Computed values

- diamond cubic Si in Fd-3m, S on Si's site next to interstitial O, charge 0, atom: O with 2 Si at 1.65 to 1.70 Å, part of the defect: HSE06 ΔSCF on r²SCAN geometries (remark: such values missed their lab check; one k-point can split like atoms by about 0.3 eV) core-level O 1s binding-energy shift (relative to interstitial O at charge 0) -0.17 eV
- amorphous HfO2 on single-layer MoS2, O atom (bonded to 1 O at 1.46 Å and 2 Hf at 2.17 to 2.18 Å; 0.0 Å from the defect's centre; 1.8 Å into the amorphous HfO2 from the interface) at an O dangling bond (backed by two Hf) (charge +1; 1.8 Å into the amorphous HfO2 from the interface) in a stack: r²SCAN ΔSCF on HSE06+D3(BJ) geometries (remark: atoms' shifts narrowly missed their lab check; one small model of the interface) core-level O 1s binding-energy shift (relative to the mean line inside the amorphous HfO2 without the defect) 2.54 eV
- HfO2 on InGaZn4O7 (both amorphous), O atom (bonded to 3 Zn at 1.90 to 2.03 Å and 1 Hf at 2.42 Å; 2.6 Å from the defect's centre; 1.2 Å into the amorphous InGaZn4O7 from the interface) at an O vacancy with added NH (charge 0; 1.2 Å into the amorphous InGaZn4O7 from the interface) in a stack: HSE06 ΔSCF (remark: atoms' shifts narrowly missed their lab check; one small model of the interface) core-level O 1s binding-energy shift (relative to the same atom without the defect) -0.05 eV
- InGaZnO4 (amorphous, low density, 4.75 g/cm³), O atom (neighbours Ga at 1.84 Å (which has 3 O), Zn at 1.87 Å (4 O), Zn at 1.92 Å (4 O); 2.97 Å from the defect) at an O vacancy holding one H (charge -1; as H on metal; the missing O was bonded to 1 Ga and 3 Zn; nearest metals Ga at 1.7 Å, Zn at 1.8 Å, Zn at 2.1 Å, Ga at 3.7 Å and In at 3.7 Å): r²SCAN ΔSCF (remark: not checked against measurements; a learned potential made the glass; it may ionize in a larger cell; metals trap two of the electrons, and in HSE06 such forms are almost never as stable as charge +1; without the cell's charged background, about 0.2 eV higher per unit of positive charge) core-level O 1s binding-energy shift (relative to its element's mean in the defect-free film) -0.85 eV
- orthorhombic HfO2(100) on amorphous Al2O3, O atom (bonded to 3 Al at 1.76 to 1.87 Å; 4.9 Å into the amorphous Al2O3 from the interface) in a stack: HSE06 ΔSCF (remark: atoms' shifts narrowly missed their lab check; one small model of the interface; the band offset between the layers probably has the wrong sign) core-level O 1s binding-energy shift (relative to the mean line inside the orthorhombic HfO2) 0.25 eV
- amorphous HfO2 sandwiched between two Ru(0001) electrodes, O atom (bonded to 3 Hf at 2.11 to 2.25 Å and 2 Ru at 2.22 to 2.42 Å; 1.9 Å into the amorphous HfO2 from the electrode's outer plane) in a stack: LAK ΔSCF on r²SCAN geometries (remark: atoms' shifts narrowly missed their lab check; one small model of the interface; the stack has a lower, rebuilt form; the shift's zero is unsure by a few tenths of an eV) core-level O 1s binding-energy shift (relative to the mean line 3 to 5.5 Å from the metal in the amorphous HfO2) 0.48 eV
- amorphous In-Ga-Zn-O (In:Ga:Zn = 1:3:6), O atom (neighbours Zn at 1.86 Å (which has 3 O), Ga at 1.89 Å (4 O), Zn at 1.95 Å (3 O), Zn at 2.17 Å (3 O); 2.7 Å from the defect) at an O vacancy (charge 0; the missing O was bonded to 1 Ga and 2 Zn; nearest metals Zn at 1.6 Å, Ga at 1.6 Å, Zn at 2.2 Å, Zn at 2.6 Å and Ga at 3.3 Å): HSE06 ΔSCF on r²SCAN geometries (remark: not checked against measurements; a learned potential made the glass) core-level O 1s binding-energy shift (relative to its element's mean in the defect-free film) 0.55 eV
- O-covered Mo(110) (0.50 ML, threefold sites, 2×1), O atom (bonded to H and C; donating an H bond to O) of intact adsorbed CF3COOH, coverage 0.89 per nm²: PBEsol ΔSCF on r²SCAN+rVV10 geometries (remark: not checked against measurements; at best metastable, as a reacted form is lower) core-level O 1s binding-energy shift (relative to O bonded to H and C in gaseous CF3COOH, after adding the adsorbate-free surface's work function) -3.07 eV
- SiO2 on Si(001) under 1.5% biaxial compression, O atom (bonded to 2 Si at 1.63 to 1.64 Å with an angle of 141°; 0.4 Å into the Si from the interface) in a stack: PBEsol ΔSCF on HSE06 geometries (remark: atoms' shifts narrowly missed their lab check; one small model of the interface; includes this model's interface dipole) core-level O 1s binding-energy shift (relative to the mean line inside the amorphous SiO2) -1.44 eV, initial-state part of the O 1s shift (relative to the mean line inside the amorphous SiO2) -0.02 eV, final-state (screening) part of the O 1s shift (relative to the mean line inside the amorphous SiO2) -1.42 eV
- amorphous In-Ga-Zn-O (In:Ga:Zn = 10:1:1), O atom (of a hydroxyl; neighbours In at 2.08 Å (which has 5 O), In at 2.13 Å (6 O); H at 0.970 Å; 0.97 Å from the defect) at interstitial H (charge +1; as a hydroxyl; nearest metals In at 2.5 Å, In at 2.7 Å, Ga at 2.7 Å, In at 2.8 Å and In at 2.9 Å): HSE06 ΔSCF on r²SCAN geometries (remark: a learned potential made the glass; includes a lasting rearrangement of the glass; without the cell's charged background, about 0.2 eV higher per unit of positive charge) core-level O 1s binding-energy shift (relative to its element's mean in the defect-free film) 1.43 eV
- alpha-quartz SiO2, complex of substitutional S on the O site and a vacancy on the Si sublattice, charge +2, atom: O with 3 Si at 1.77 to 1.82 Å, 1.8 Å from the defect: r²SCAN ΔSCF (remark: such values missed their lab check; an unsure alignment) core-level O 1s binding-energy shift (relative to the perfect crystal) 3.46 eV, initial-state part of the O 1s shift (relative to the perfect crystal) 3.84 eV
- amorphous In-Ga-Zn-O (In:Ga:Zn = 5:1:3), O atom (neighbours Ga at 1.86 Å (which has 4 O), In at 2.10 Å (5 O), In at 2.27 Å (6 O); 2.73 Å from the defect) at an O vacancy (charge +2; the missing O was bonded to 1 In, 1 Ga and 2 Zn; nearest metals Zn at 2.0 Å, Zn at 2.3 Å, In at 2.6 Å, Ga at 2.9 Å and Ga at 3.2 Å): HSE06 ΔSCF on r²SCAN geometries (remark: not checked against measurements; a learned potential made the glass; includes a lasting rearrangement of the glass; without the cell's charged background, about 0.2 eV higher per unit of positive charge) core-level O 1s binding-energy shift (relative to its element's mean in the defect-free film) -0.16 eV
- HfO2 on (001)-oriented Ge, O atom (bonded to 2 Hf at 1.97 to 2.03 Å with an angle of 111°; 1.2 Å into the amorphous HfO2 from the interface) in a stack: r²SCAN ΔSCF on HSE06 geometries (remark: atoms' shifts narrowly missed their lab check; one small model of the interface) core-level O 1s binding-energy shift (relative to the mean line inside the amorphous HfO2) -1.09 eV
- amorphous In-Ga-Zn-O (In:Ga:Zn = 4:2:3), O atom (neighbours Ga at 1.90 Å (which has 4 O), Zn at 1.96 Å (4 O), In at 2.13 Å (5 O), Zn at 2.14 Å (4 O); 2.1 Å from the defect) at an O vacancy (charge +2; the missing O was bonded to 1 Ga and 2 Zn; nearest metals Zn at 2.0 Å, Ga at 2.1 Å, Zn at 2.3 Å, In at 3.5 Å and Ga at 3.6 Å): r²SCAN ΔSCF (remark: not checked against measurements; a learned potential made the glass; without the cell's charged background, about 0.2 eV higher per unit of positive charge) core-level O 1s binding-energy shift (relative to its element's mean in the defect-free film) 0.55 eV
- amorphous In-Ga-Zn-O (In:Ga:Zn = 2:1:2), O atom (neighbours Zn at 1.93 Å (which has 5 O), Zn at 1.95 Å (4 O), Zn at 1.97 Å (4 O)), defect-free, quenched sample 4: LAK ΔSCF on r²SCAN geometries (remark: not checked against measurements; a learned potential made the glass) core-level O 1s binding-energy shift (relative to its element's mean in the defect-free film) 0.04 eV
- amorphous In-Ga-Zn-O (In:Ga:Zn = 2:1:1), O atom (neighbours Zn at 1.92 Å (which has 4 O), In at 2.03 Å (6 O), In at 2.13 Å (6 O); 3.4 Å from the defect) at an O vacancy (charge 0; the missing O was bonded to 2 In and 2 Zn; nearest metals In at 1.3 Å, In at 1.8 Å, Zn at 2.3 Å, Zn at 2.7 Å and Ga at 3.5 Å): LAK ΔSCF on r²SCAN geometries (remark: not checked against measurements; a learned potential made the glass; includes a lasting rearrangement of the glass) core-level O 1s binding-energy shift (relative to its element's mean in the defect-free film) -0.72 eV
- bare monoclinic-phase HfO2 (-111) substrate, O atom (in ClMoO2; bonded to Mo, and to Hf of the surface; O-Mo 1.76 Å, O-surface Hf 2.29 Å) of the adsorbed product of the step MoO2Cl2 → MoO2Cl* + Cl*, coverage 0.76 per nm²: HSE06 ΔSCF on r²SCAN+rVV10 geometries (remark: not checked against measurements; the product may have lower forms) core-level O 1s binding-energy shift (relative to O bonded to Mo in gaseous MoO2Cl2) -1.83 eV
- amorphous SiO2 on the (-201) surface of β-Ga2O3, O atom (bonded to 2 Si at 1.66 to 1.70 Å and 1 Ga at 2.12 Å; 1.5 Å into the amorphous SiO2 from the interface) in a stack: r²SCAN ΔSCF on HSE06 geometries (remark: atoms' shifts narrowly missed their lab check; one small model of the interface; includes this model's interface dipole) core-level O 1s binding-energy shift (relative to the mean line inside the β-Ga2O3) 1.86 eV
- α-Al2O3, substitutional Zr on the Al site, charge +1, atom: O with 3 Al at 1.85 to 2.01 Å and 1 Zr at 1.98 Å, 2.0 Å from the defect: PBEsol ΔSCF on r²SCAN geometries (remark: such values missed their lab check) core-level O 1s binding-energy shift (relative to the perfect crystal) 0.62 eV
- a-InZnO (In:Zn = 2:1), O atom (neighbours Zn at 1.99 Å (which has 4 O), In at 2.13 Å (5 O), In at 2.19 Å (7 O), In at 2.37 Å (5 O); 2.57 Å from the defect) at an O vacancy holding two H (charge 0; as two H on metals; the missing O was bonded to 4 In; nearest metals In at 2.1 Å, In at 2.2 Å, In at 2.7 Å, In at 3.0 Å and In at 3.5 Å): r²SCAN ΔSCF (remark: not checked against measurements; a learned potential made the glass; the structure isn't a minimum in HSE06) core-level O 1s binding-energy shift (relative to its element's mean in the defect-free film) -0.63 eV
- m-HfO2(001) on a-SiO2, O atom (bonded to 4 Hf at 2.11 to 2.52 Å; 2.5 Å from the defect's centre; 2.6 Å into the monoclinic HfO2 from the interface) at an O vacancy (charge 0; 1.5 Å into the monoclinic HfO2 from the interface) in a stack: r²SCAN ΔSCF on HSE06 geometries (remark: atoms' shifts narrowly missed their lab check; one small model of the interface) core-level O 1s binding-energy shift (relative to the same atom without the defect) 0.04 eV
- amorphous Ga2O3, O atom (neighbours Ga at 1.84 Å (which has 5 O), Ga at 1.93 Å (6 O), Ga at 2.12 Å (5 O), Ga at 2.15 Å (5 O)), defect-free, quenched sample 1: r²SCAN ΔSCF (remark: not checked against measurements; a learned potential made the glass) core-level O 1s binding-energy shift (relative to its element's mean in the defect-free film) -0.24 eV
- a-InGaO (In:Ga = 1:5), hydroxyl's O at interstitial H (charge +1): LAK ΔSCF on r²SCAN geometries (remark: a learned potential made the glass; without the cell's charged background, about 0.2 eV higher per unit of positive charge; some sites include a lasting rearrangement of the glass) core-level O 1s binding-energy shift (relative to its element's mean in the defect-free film, mean over 8 sites) 1.51 eV, core-level O 1s binding-energy shift (relative to its element's mean in the defect-free film, lowest of 8 sites) 1.19 eV, core-level O 1s binding-energy shift (relative to its element's mean in the defect-free film, highest of 8 sites) 1.82 eV, core-level O 1s binding-energy shift (relative to its element's mean in the defect-free film, mean over the 4 sites where it's bonded to 2 Ga) 1.55 eV, core-level O 1s binding-energy shift (relative to its element's mean in the defect-free film, mean over the 3 sites where it's bonded to 1 In and 1 Ga) 1.56 eV
- bare (010) surface of NiSi (space group Pnma, b < a and b < c), O atom (bonded to 2 Si of the surface) of reacted N2O (split into N2 (on Ni) and O (on Si)), coverage 0.89 per nm²: r²SCAN ΔSCF on r²SCAN+rVV10 geometries (remark: not checked against measurements; the thin slab distorts; the surface is metastable, as it has a lower form; other products may be lower) core-level O 1s binding-energy shift (relative to O bonded to N in gaseous N2O, after adding the adsorbate-free surface's work function) -6.63 eV, initial-state part of the O 1s shift (relative to O bonded to N in gaseous N2O, after adding the adsorbate-free surface's work function) -2.38 eV, final-state (screening) part of the O 1s shift (relative to O bonded to N in gaseous N2O, after adding the adsorbate-free surface's work function) -4.25 eV
- a-GaZnO (Ga:Zn = 1:1), O atom (neighbours Ga at 1.82 Å (which has 4 O), Ga at 1.94 Å (3 O), Ga at 1.96 Å (5 O); 2.8 Å from the defect) at an O vacancy (charge 0; the missing O was bonded to 3 Ga; nearest metals Ga at 1.5 Å, Ga at 1.7 Å, Ga at 2.7 Å, Zn at 3.1 Å and Zn at 3.2 Å): HSE06 ΔSCF on r²SCAN geometries (remark: not checked against measurements; a learned potential made the glass) core-level O 1s binding-energy shift (relative to its element's mean in the defect-free film) 0.14 eV
- (0001) face of wurtzite-structure ZnO after hydroxylation, carrying 5.6 OH bridges per nm², O atom (in C2H3O2; bonded to C, and to Zn of the surface; one of 2 alike) of reacted acetic acid (split into C2H3O2 (on Zn) and H (on O)), coverage 0.92 per nm²: HSE06 ΔSCF on r²SCAN+rVV10 geometries (remark: not checked against measurements; the slab has an unscreened polarization field; other products may be lower) core-level O 1s binding-energy shift (relative to O bonded to C in gaseous AcOH) -3.07 eV
- 4H-SiC/SiO2 heterostructure formed on the polar faces, O atom (bonded to 2 Si at 1.60 to 1.64 Å with an angle of 143°; 3.0 Å from the defect's centre; 1.7 Å into the amorphous SiO2 from the interface at the C face (000-1) of 4H-SiC) at interstitial H (charge +1; at the interface at the C face (000-1) of 4H-SiC) in a stack: r²SCAN ΔSCF on HSE06 geometries (remark: atoms' shifts narrowly missed their lab check; one small model of the interface) core-level O 1s binding-energy shift (relative to the same atom without the defect) 0.83 eV
- bare monoclinic ZrO2(-111), O atom (in HO2; bonded to O, and to 2 Zr of the surface) of reacted H2O2 (split into HO2 (on Zr) and H (on O)), coverage 0.75 per nm²: HSE06 ΔSCF on r²SCAN+rVV10 geometries (remark: not checked against measurements; other products may be lower; less sure, as electrons probably drifted into a level that the hole pulls down) core-level O 1s binding-energy shift (relative to O bonded to H and O in gaseous H2O2) -3.57 eV
- La2O3 on SiO2 (both amorphous), O atom (bonded to 4 La at 2.23 to 2.73 Å; 1.6 Å into the amorphous La2O3 from the interface) in a stack: PBEsol ΔSCF on HSE06 geometries (remark: atoms' shifts narrowly missed their lab check; one small model of the interface) core-level O 1s binding-energy shift (relative to the mean line inside the amorphous La2O3) 0.42 eV, initial-state part of the O 1s shift (relative to the mean line inside the amorphous La2O3) 0.26 eV, final-state (screening) part of the O 1s shift (relative to the mean line inside the amorphous La2O3) 0.16 eV
- TiN(001)/m-HfO2(010)/TiN(001) stack with 3.7 extra O atoms per nm², O atom (bonded to 1 Mg at 1.96 Å and 2 Hf at 1.96 to 2.06 Å; bonded to the added Mg; 4.2 Å into the monoclinic HfO2(010) from the electrode's outer plane) at Mg on Hf's site (3.2 Å into the monoclinic HfO2(010) from the electrode's outer plane) in a stack: r²SCAN ΔSCF (remark: atoms' shifts narrowly missed their lab check; one small model of the interface; the shift's zero is unsure by a few tenths of an eV) core-level O 1s binding-energy shift (relative to the mean line 3 to 5.5 Å from the metal in the monoclinic HfO2(010) without the defect) -0.79 eV
- Al2O3 on SiO2/Si(001), O atom (bonded to 4 Al at 1.77 to 2.02 Å; 2.7 Å into the amorphous Al2O3 from the SiO2/Al2O3 interface nearest the channel's lower face) in a stack: HSE06 ΔSCF (remark: atoms' shifts narrowly missed their lab check; one small model of the interface; includes this model's interface dipole) core-level O 1s binding-energy shift (relative to the mean line inside the amorphous SiO2 on the channel's upper face) -0.32 eV
- amorphous In-Ga-Zn-O (In:Ga:Zn = 1:1:4), O atom (neighbours Zn at 1.93 Å (which has 4 O), Zn at 1.95 Å (4 O), Zn at 1.99 Å (4 O), Zn at 2.03 Å (3 O); 2.96 Å from the defect) at an O vacancy (charge 0; the missing O was bonded to 1 In, 1 Ga and 1 Zn; nearest metals In at 1.1 Å, Zn at 1.8 Å, Ga at 2.9 Å, Zn at 3.1 Å and Zn at 3.3 Å): LAK ΔSCF on r²SCAN geometries (remark: not checked against measurements; a learned potential made the glass) core-level O 1s binding-energy shift (relative to its element's mean in the defect-free film) 0.11 eV